Simulation summary

compound  space group  system  theory  remark  maximum change in position of a host atom [Å]
Hg2SiO4  Fddd  neutral O vacancy, 28-atom cell  PBE+D3(BJ)  -  0.714
MgCd₂ZnO₄  Pm, No. 6  neutral Oᵢ defect, periodic cell with 32 atoms  PBEsol  -  0.890
Ba3BAsO3  P63/mmc  neutral Cu interstitial, 32-atom cell  PBE  -  0.948
LaYNb₂O₈  C2, No. 5  neutral V_{O} defect (site 3 of 4), periodic cell with 24 atoms  r²SCAN  -  0.283
Mo3B2  P4/mbm  neutral H interstitial, 30-atom cell  r²SCAN  -  0.079
rutile SnO2  P42/mnm  neutral F interstitial, 24-atom cell  PBEsol  -  0.364
scheelite SrWO4  I41/a  neutral W interstitial, 24-atom cell  PBEsol  -  0.468
In₂SbAs  P4̄m2, No. 115  neutral Asᵢ defect, periodic cell with 32 atoms  PBE  -  1.290
FePI  Pmn2₁, No. 31  neutral Cuᵢ defect, periodic cell with 24 atoms  PBEsol  -  0.251
CSi₃  P3m1, No. 156  neutral Cᵢ defect, periodic cell with 36 atoms  r²SCAN  -  1.188
zinc-blende cadmium monosulfide  -  neutral Cdᵢ defect, periodic cell with 32 atoms  PBE  -  0.195
ThGa  Pnma, No. 62  neutral Nᵢ defect, periodic cell with 32 atoms  r²SCAN  -  0.182
Mo₃ReS₆Se₂  Cm, No. 8  neutral Moᵢ defect, periodic cell with 24 atoms  r2SCAN+D3(BJ)  doubtful: the cells may differ in a second way, such as a distortion that only some of them made, so their differences needn't come from the stated change  2.976
TlInP₂S₇  C2, No. 5  neutral Sᵢ defect, periodic cell with 33 atoms  PBE  -  1.121
HfZrS3Se  P3m1  neutral S interstitial, 24-atom cell  PBE+D3(BJ)  -  1.044
Co₈Si₃Ge  Pm, No. 6  neutral Nᵢ defect, periodic cell with 24 atoms  PBE  -  0.382
B20 cobalt monosilicide  -  neutral V_{Si} defect, periodic cell with 32 atoms  r²SCAN  -  0.080
orthorhombic PdSe2  Pbca  neutral Cu interstitial, 24-atom cell  rVV10  -  0.696
ZrTiS₄  P3̄m1, No. 164  neutral Sᵢ defect, periodic cell with 24 atoms  r2SCAN+D3(BJ)  -  0.271
Al7Mo  Pm-3  neutral C interstitial, 32-atom cell  PBEsol  -  0.264
2H-WSSe  P63mc  neutral W interstitial, 24-atom cell  r2SCAN+rVV10  doubtful: the cells may differ in a second way, such as a distortion that only some of them made, so their differences needn't come from the stated change  1.011
D022 titanium trialuminide  -  neutral Hᵢ defect, periodic cell with 36 atoms  r²SCAN  -  0.060
LiBSTe  Pmm2, No. 25  neutral V_{Li} defect, periodic cell with 32 atoms  PBEsol  -  0.369
HfTh₃Pd₁₂  P3̄m1, No. 164  neutral Hᵢ defect, periodic cell with 32 atoms  r²SCAN  -  0.078